{"formula": "bare (110)-oriented tantalum surface", "case": "ordered monolayer of the thiol C6H5F9S (R-SH → RS* + ½ H2, R = 1H,1H,2H,2H-perfluorohexyl), surface density 2.61 molecules per nm², 1 in each cell", "xc": "r²SCAN+rVV10 on rev-vdW-DF2 geometries", "remark": "this kind of calculation missed its lab check; such changes were mostly too negative", "WF shift vs. uncoated substrate [eV]": -1.08}
{"formula": "uncoated rutile-phase TiO2(110)", "case": "ordered monolayer of the carboxylic acid C12H22O2 (R-COOH → RCOO* + H*, R = undec-10-enyl, H* on a surface anion), surface density 2.61 molecules per nm², 1 in each cell", "xc": "rev-vdW-DF2", "remark": "this kind of calculation missed its lab check; sensitive to the slab's thickness; such changes were mostly too negative", "work function change upon coating (vacuum level shift, no band bending) [eV]": -1.41}
{"formula": "bare tetragonal SrTiO3(001), TiO2-ended", "case": "ordered monolayer of the carboxylic acid C7H6O2 (R-COOH → RCOO* + H*, R = phenyl, H* on a surface anion), 3.3 molecules per nm², 1 per cell", "xc": "rev-vdW-DF2", "remark": "this kind of calculation missed its lab check; such changes were mostly too negative", "work function change upon coating (vacuum level shift, no band bending) [eV]": -1.16}
{"formula": "adsorbate-free hexagonal-phase La2O3(0001)", "case": "ordered monolayer of the sulfonic acid C18H38O3S (R-SO3H → RSO3* + H*, R = octadecyl, H* on a surface anion), surface density 2.99 molecules per nm², 2 in each cell", "xc": "rev-vdW-DF2", "remark": "this kind of calculation missed its lab check; such changes were mostly too negative; includes a rearrangement of the surface", "work function change upon coating (vacuum level shift, no band bending) [eV]": -0.88}
{"formula": "bare WC(0001), ending in W", "case": "ordered monolayer of the phosphonic acid C18H39O3P (R-PO(OH)2 → RPO3H* + ½ H2, R = octadecyl), surface density 4.55 molecules per nm², 1 in each cell", "xc": "rev-vdW-DF2", "remark": "this kind of calculation missed its lab check; such changes were mostly too negative", "WF shift vs. uncoated substrate [eV]": -2.90}
{"formula": "bare (111)-oriented gold surface", "case": "ordered monolayer of the carboxylic acid C7H5F9O2 (R-COOH → RCOO* + ½ H2, R = 1H,1H,2H,2H-perfluorohexyl), surface density 2.75 molecules per nm², 1 in each cell", "xc": "BEEF-vdW on rev-vdW-DF2 geometries", "remark": "this kind of calculation missed its lab check; such changes were mostly too negative; without the herringbone reconstruction", "WF shift vs. uncoated substrate [eV]": 0.28}
{"formula": "bare (110)-oriented niobium surface", "case": "ordered monolayer of the thiol C18H38S (R-SH → RS* + ½ H2, R = octadecyl), surface density 3.72 molecules per nm², 2 in each cell", "xc": "BEEF-vdW on rev-vdW-DF2 geometries", "remark": "this kind of calculation missed its lab check; such changes were mostly too negative", "WF shift vs. uncoated substrate [eV]": -1.78}
{"formula": "bare (-111)-oriented monoclinic HfO2 surface", "case": "ordered monolayer of the carboxylic acid C8H8O2 (R-COOH → RCOO* + H*, R = benzyl, H* on a surface anion), surface density 2.29 molecules per nm², 1 in each cell", "xc": "BEEF-vdW on rev-vdW-DF2 geometries", "remark": "this kind of calculation missed its lab check; such changes were mostly too negative", "work function change upon coating (vacuum level shift, no band bending) [eV]": -1.25}
{"formula": "bare (0001)-oriented cobalt surface", "case": "ordered monolayer of the carboxylic acid C12H24O3 (R-COOH → RCOO* + ½ H2, R = 11-hydroxyundecyl), surface density 3.81 molecules per nm², 1 in each cell", "xc": "r²SCAN+rVV10 on rev-vdW-DF2 geometries", "remark": "this kind of calculation missed its lab check; such changes were mostly too negative", "WF shift vs. uncoated substrate [eV]": -2.51}
{"formula": "clean MgO(100) surface", "case": "ordered monolayer of the alcohol C4H10O (R-OH → RO* + H*, R = butyl, H* on a surface anion), surface density 4.55 molecules per nm², 2 in each cell", "xc": "BEEF-vdW on rev-vdW-DF2 geometries", "remark": "this kind of calculation missed its lab check; such changes were mostly too negative; protons moved, so the layer isn't quite the equation's product", "work function change upon coating (vacuum level shift, no band bending) [eV]": 0.11}
{"formula": "bare (111)-oriented nickel surface", "case": "ordered monolayer of the carboxylic acid C13H10O2 (R-COOH → RCOO* + ½ H2, R = biphenyl-4-yl), surface density 4.81 molecules per nm², 2 in each cell", "xc": "optB88-vdW on rev-vdW-DF2 geometries", "remark": "this kind of calculation missed its lab check; such changes were mostly too negative; noisy by about 0.05 eV", "WF shift vs. uncoated substrate [eV]": -1.72}
{"formula": "bare (111)-oriented palladium surface", "case": "ordered monolayer of the carboxylic acid C9H18O2 (R-COOH → RCOO* + ½ H2, R = octyl), surface density 4.36 molecules per nm², 2 in each cell", "xc": "r²SCAN+rVV10 on rev-vdW-DF2 geometries", "remark": "this kind of calculation missed its lab check; r2SCAN+rVV10's magnetism here may be an artefact; such changes were mostly too negative", "WF shift vs. uncoated substrate [eV]": -1.12}